Computed values

compound  space group  functional  enthalpy of formation [eV per atom]
Mn4O5  P2/c  r2SCAN meta-GGA  -2.00